DFT results

| Formula | System | Functional | Remark | Result |
|---|---|---|---|---|
| two H on one O site, (2H)_O, in amorphous InGaZnO4 with a low density of 5.53 g/cm³ | Fermi level at the conduction band minimum, against ½O2 and ½H2 | HSE06 | a learned potential made the glass; not checked against measurements | root-mean-square deviation of the formation energy from its site average, charge +2 0.41 eV; root-mean-square deviation of the formation energy from its site average, charge 0 0.44 eV |
| glassy SiO2 of low density | one CO2 molecule, at one cell's bottleneck, in a ring of 9 Si and 9 O atoms, centred 2.81 Å from the nearest atom of the undisturbed glass, closest contact O to O 2.72 Å, at the transition state | r2SCAN+rVV10 | the glass is a bond-switching model | highest harmonic frequency from the guest-only partial Hessian 2410 cm^-1; rigid-host harmonic frequency ω of guest mode 2 (in descending order of frequency) 1350 cm^-1; harmonic vibrational frequency of the guest's 3rd highest mode with the glass atoms frozen 640 cm^-1; harmonic wavenumber ν̃ of the 4th highest guest mode in a rigid glass matrix 640 cm^-1; harmonic wavenumber ν̃ of the 5th highest guest mode in a rigid glass matrix 200 cm^-1; harmonic wavenumber ν̃ of the 6th highest guest mode in a rigid glass matrix 90 cm^-1 |
| O transport along the (10-13)/[1-210] symmetric tilt grain boundary in hexagonal close-packed Ru | - | PBEsol | the same calculation in r2SCAN missed its lab check | Q along [1-210] (formation + migration) 0.61 eV; Q along [30-3-2] (formation + migration) 2.09 eV; activation energy in the easiest direction minus the bulk value -0.43 eV; Qgb − Qv + E_seg (minimum over directions, E_seg < 0 for segregation) -1.59 eV |
| non-crystalline HfO2 with 6.7 surface OH groups per square nanometer | reaction [C4H9S]* + Hf(MeCp)2Me(OMe) → Me* + [C4H9S]Hf(MeCp)2(OMe) (Hf(MeCp)2Me(OMe) = methoxo(methyl)bis(methylcyclopentadienyl)hafnium) at a full inhibitor layer of butanethiol (bound by BuSH + OH* → C4H9S* + H2O; 3.3 per nm²), 1.19 nm² cell | r2SCAN+rVV10 | one patch of a glass that a learned potential made | qB(reacting S, TS) from Bader charge analysis -0.62 e; qB(reacting C, TS) from Bader charge analysis -0.50 e |
| Si(100)-(2×1), with one H on each dimer atom | Cl atom (in Cl3Si; bonded to Si; one of 3 alike) of the adsorbed product of the step Si-H* + SiCl4 → Si-SiCl3* + HCl, coverage 0.85 per nm² | PBEsol ΔSCF on r2SCAN+rVV10 geometries | not checked against measurements; the product may have lower forms | Cl 2p3/2 core-level shift (CLS) from the line of Cl bound to Si in gas-phase SiCl4 -2.27 eV |